According to r2SCAN ΔSCF on r2SCAN+rVV10 geometries, an I atom (bonded to Al of the surface) of reacted SiH2I2 (split into H2ISi (on Al and N) and I (on Al)) on bare, unpassivated (10-10) AlN (coverage 1.08 per nm²) (remark: its lab check passed, but had no case like this; other products may be lower) has a core-level I 3d5/2 binding energy (from the vacuum level of the adsorbate-free surface, calibrated to one measured line) of 624.52 eV.

According to PBEsol ΔSCF on r2SCAN+rVV10 geometries, an I atom (bonded to Hf, and to Ta of the surface; one of 4 alike) of intact adsorbed HfI4 on structurally distorted (100)-oriented cubic TaN with a bare surface (coverage 0.65 per nm²) (remark: its lab check passed, but had no case like this; the thin slab distorts; the surface is metastable, as it has a lower form; the slab is probably too thin, so it may be 0.4 eV off) has a core-level I 3d5/2 binding energy (from the Fermi level, calibrated to one measured line) of 620.41 eV.

According to PBEsol ΔSCF on r2SCAN+rVV10 geometries, an I atom (bonded to Hf, and to Si of the surface) of intact adsorbed HfI4 on bare (010) surface of NiSi (space group Pnma, b < a and b < c) (coverage 0.89 per nm²) (remark: its lab check passed, but had no case like this; the thin slab distorts; the surface is metastable, as it has a lower form; partly dissociated, with a bond stretched by over 18%; at best metastable, as a reacted form is lower) has a core-level I 3d5/2 binding energy (from the Fermi level, calibrated to one measured line) of 619.53 eV.

At the r2SCAN ΔSCF on r2SCAN+rVV10 geometries level, an I atom (in I3Si; bonded to Si) of reacted SiI4 (split into I3Si (on Ti) and I (on Ti)) on bare, unpassivated (100) TiN (coverage 0.86 per nm²) (remark: its lab check passed, but had no case like this; other products may be lower; a charge-transfer final state, so the main line may lie higher) shows a core-level I 3d5/2 binding energy (from the Fermi level, calibrated to one measured line) of 620.19 eV.

According to RPBE ΔSCF on r2SCAN+rVV10 geometries, an I atom (bonded to Si, and to W of the surface; one of 2 alike) of intact adsorbed SiH2I2 on bare W(110) (coverage 0.88 per nm²) (remark: its lab check passed, but had no case like this; at best metastable, as a reacted form is lower) has a core-level I 3d5/2 binding energy (from the Fermi level, calibrated to one measured line) of 619.67 eV.

According to PBEsol ΔSCF on r2SCAN+rVV10 geometries, an I atom (bonded to C, and to Zr of the surface) of intact adsorbed EtI on hydroxylated m-ZrO2(-111) at a bridging OH coverage of 4.5 nm⁻² (coverage 0.75 per nm²) (remark: its lab check passed, but had no case like this) has a core-level I 3d5/2 binding energy (from the vacuum level of the adsorbate-free surface, calibrated to one measured line) of 625.69 eV.